Computed values

| formula | space group | theory | result |
|---|---|---|---|
| Al4PAs3 | P-4m2 | MN15-L | electron effective mass 0.31 electron masses |
| ZrZnAg | P4/nmm | MACE-MPA-0 (machine-learned potential) | lowest optical phonon at the zone centre (negative if imaginary) 68.35 cm⁻¹ |